DFT results

At the r2SCAN level, BaNiPu2N4 (#63) shows a number of 5f electrons per plutonium atom in filled states of 5.0, a barycentre of the filled part of the Pu 5f band referenced to the Fermi energy of -1.59 eV, a number of 2p electrons per nitrogen atom in filled states of 3.9 and a barycentre of the filled part of the N 2p band referenced to the Fermi energy of -3.24 eV.
According to r2SCAN+rVV10, SnCl4·2H2O (#60) has a number of 5s electrons per tin atom in filled states of 1.0, a VBM-referenced center of mass of the occupied Sn 5s partial DOS of -8.08 eV, a number of 5p electrons per tin atom in filled states of 1.1, a VBM-referenced center of mass of the occupied Sn 5p partial DOS of -3.73 eV, a number of 2p electrons per oxygen atom in filled states of 5.0 and a VBM-referenced center of mass of the occupied O 2p partial DOS of -4.92 eV.
According to r2SCAN+rVV10, C16H48Si8 (#2) has a number of 3p electrons per silicon atom in filled states of 2.4, a number of 2p electrons per carbon atom in filled states of 3.6, a VBM-referenced center of mass of the occupied C 2p partial DOS of -4.38 eV, a number of 1s electrons per hydrogen atom in filled states of 0.6 and a VBM-referenced center of mass of the occupied H 1s partial DOS of -4.79 eV.
At the r2SCAN level, NiTi3S6 (R-3) shows a number of 3d electrons per nickel atom in filled states of 8.6, a barycentre of the filled part of the Ni 3d band referenced to the Fermi energy of -2.47 eV, a number of 3d electrons per titanium atom in filled states of 2.7, a barycentre of the filled part of the Ti 3d band referenced to the Fermi energy of -3.42 eV, a number of 3p electrons per sulfur atom in filled states of 4.6 and a barycentre of the filled part of the S 3p band referenced to the Fermi energy of -3.98 eV.
According to r2SCAN+rVV10, Tl2InPaS5 (#36) has a number of 6s electrons per thallium atom in filled states of 1.9, a VBM-referenced center of mass of the occupied Tl 6s partial DOS of -4.08 eV, a number of 6p electrons per thallium atom in filled states of 0.9, a number of 5s electrons per indium atom in filled states of 0.9, a VBM-referenced center of mass of the occupied In 5s partial DOS of -6.82 eV and a number of 5p electrons per indium atom in filled states of 1.5.
At the r2SCAN level, AgZn2GaSe4 (#121) shows a number of 4p electrons per gallium atom in filled states of 1.7, a number of 4p electrons per selenium atom in filled states of 4.9 and a VBM-referenced center of mass of the occupied Se 4p partial DOS of -2.73 eV.
At the r2SCAN+U level, Tb2Co(SO4)2(TeO3)2 (#2) shows a number of 5d electrons per terbium atom in filled states of 1.1, a VBM-referenced center of mass of the occupied Tb 5d partial DOS of -4.12 eV, a number of 3d electrons per cobalt atom in filled states of 7.2, a VBM-referenced center of mass of the occupied Co 3d partial DOS of -2.27 eV, a number of 5s electrons per tellurium atom in filled states of 1.3 and a VBM-referenced center of mass of the occupied Te 5s partial DOS of -8.33 eV.
According to r2SCAN+rVV10, C4H6HgN8S2 (#14) has a number of 1s electrons per hydrogen atom in filled states of 0.6, a VBM-referenced center of mass of the occupied H 1s partial DOS of -5.82 eV, a number of 3p electrons per sulfur atom in filled states of 4.4 and a VBM-referenced center of mass of the occupied S 3p partial DOS of -2.54 eV.